Calculated properties

We ran r2SCAN+rVV10 on the (110) surface of rutile (P42/mnm) GeO2 (μ_H2O − E_H2O(gas) = -1.5 eV at 0 K, lowest-energy termination among those considered) (remark: not checked against measurements) and found that its water coverage is 5.6 H2O per nm².